With r2SCAN, we obtain for CaMgCdF6 (P4_2nm) a volume of 13.8 Å³ per atom.
With r2SCAN, we obtain for LaPdZn6 (P4/mmm) a mean Bader basin volume (La) of 23.2 Å³, a mean Bader basin volume (Pd) of 20.3 Å³ and a mean Bader basin volume (Zn) of 17.3 Å³.
Calculations on Th4P3S (R-3m) with r2SCAN yield a reflectance (450 nm) of 20 %, a reflectance (550 nm) of 20 %, a reflectance (633 nm) of 45 % and a reflectance (650 nm) of 50 %.
Calculations on Cs2PtAs (Amm2) with r2SCAN+rVV10 yield a net magnetic moment of 0.00 μB per atom.
With r2SCAN, we obtain for CaMnSn (P4/nmm) a bulk over shear modulus of 1.43, a longitudinal sound speed of 4.46 km/s, a transverse sound speed of 2.69 km/s, a mean sound speed of 2.97 km/s, a Debye temperature of 302 K and a minimum lattice thermal conductivity of 0.64 W/(m K).
With r2SCAN shifted to the HSE06 gap, we obtain for Rb2LiCu3F12 (R-3m) a refractive index at 589 nm (across c) of 1.85 and a refractive index at 589 nm (along c) of 1.75.
Calculations on BaAlSbS4 (P2_1/m) with r2SCAN+rVV10 shifted to the HSE06 gap yield a refractive index at 589 nm (at 5° from c) of 2.47, a refractive index at 589 nm (along b) of 2.52 and a refractive index at 589 nm (nearly perpendicular to the bc plane) of 2.53.
Calculations on ordered LaPd2Ga0.5Al1.5 (P-4m2) with r2SCAN yield a wavelength (dip in reflectance) of 390 nm and a reflectance (dip in reflectance) of 32 %.
With r2SCAN, we obtain for MgTi2Pd8 (C2/m) a unscreened plasma energy of free electrons of 3.01 eV, a least unscreened plasma energy over polarisations of 2.79 eV, a lowest plasmon of 8.76 eV, a sunlight absorbed by an opaque piece of 38 %, a daylight through a 10 nm film of 16 % and a width of hyperbolic range of 0.00 eV.
Calculations on Ba2SiSe5 (Cm) with r2SCAN+rVV10 yield a bulk over shear modulus of 2.95, a longitudinal sound speed of 3.13 km/s, a transverse sound speed of 1.51 km/s, a mean sound speed of 1.70 km/s, a Debye temperature of 162 K and a minimum lattice thermal conductivity of 0.35 W/(m K).
Calculations on PtSb (P2_1/m) with r2SCAN yield an interband ε2 (3 eV) of 15 and an interband ε2 (5 eV) of 9.3.
With HSE06, we obtain for Hf3Cu4Sn4 (I-42m) a theoretical band gap of 0.00 eV.
With r2SCAN+U shifted to the HSE06 gap, we obtain for Sr2VWO6 (Fm-3m) a direct absorption at 589 nm of 56 per μm and an efficiency of an ideal solar cell 0.5 μm thick by direct absorption of 16.3 %.
With r2SCAN, we obtain for CaLaPuO6 (P-31c) a nearest neighbours (Pu–O) of 2.00 Å, a nearest neighbours (Ca–O) of 2.32 Å and a nearest neighbours (La–O) of 2.46 Å.
With r2SCAN+rVV10, we obtain for Ba8NSe3S3 (R-3m) an electrons per atom (filled shells, S 3p) of 5.4 and a band centre from the Fermi level (filled shells, S 3p) of -3.46 eV.
With r2SCAN, we obtain for Y6Ge3Se2S (C2/m) a reflectance (450 nm) of 33 %, a reflectance (550 nm) of 33 %, a reflectance (633 nm) of 38 % and a reflectance (650 nm) of 38 %.
Calculations on BaYPd8B2 (P6/mmm) with r2SCAN yield a shear modulus of 52.2 GPa, a Young's modulus of 138 GPa, a Poisson ratio of 0.32, a density of 9.17 g/cm³, a hydrostatic bulk modulus of 130 GPa and a universal anisotropy index of 0.26.
With r2SCAN+rVV10, we obtain for Rb3UPu2Te6 (C2/m) a net magnetic moment of 1.08 μB per atom.
With r2SCAN, we obtain for Sr2CaPd2 (P4/mbm) a reflectance (450 nm) of 44 %, a reflectance (550 nm) of 53 %, a reflectance (633 nm) of 51 % and a reflectance (650 nm) of 52 %.
With r2SCAN, we obtain for TaRu3 (Pm-3m) a colour CIELAB (L*) of 78, a colour CIELAB (a*) of 11, a colour CIELAB (b*) of -10 and a colour CIELAB (C*) of 15.
With r2SCAN, we obtain for SrSn2F6 (C2/c) a density of 4.85 g/cm³.
Calculations on RbGe2VCl8 (P-1) with r2SCAN+U+rVV10 yield a hole mass (at 14° from the normal to the bc plane) of 1.5 m_e and a hole mass (at 14° from b) of 2.5 m_e.
With r2SCAN+SOC, we obtain for NbI4 (Cmc2_1) a r2SCAN gap with the coupling of 0.35 eV.
Calculations on ReOBr4 (I4/m) with HSE06 yield a theoretical least direct gap of 0.71 eV.